{"compound": "Ba₂Pt₃", "space_group": "P3̄m1, no. 164", "method": "HISS", "atomic volume [Å^3/atom]": 34.2}